Calculated properties

CoNiSi4 in R-3m, (0001) plane strained biaxially by -1% / LDA / near-Fermi-level density of states (DOS, window half-width ≈ 0.2 eV) 0.177 states/eV per atom / strain-induced change in total energy 3.143 meV/atom / average in-plane stress (σ_xx + σ_yy)/2 (tensile > 0) -4.142 GPa
Heusler TiAlRu2 in Fm-3m / LDA / near-Fermi-level density of states (DOS, window half-width ≈ 0.2 eV) 0.875 states/eV per atom / ⟨v_F⟩ 3.410 10⁵ m/s